{"compound": "triclinic Li2Al2SiGe3O12", "space_group": "P1", "system": "uniaxial ε_[100] = +1.6%, ε_⊥ = 0", "method": "PBE", "theoretical band gap [eV]": 3.5}